Calculations on the (110) surface of CuSn4 (space group Ccce) (11.4 Å film) with AM05 yield a density of states within about 0.2 eV of the Fermi level of 0.460 states/eV per atom.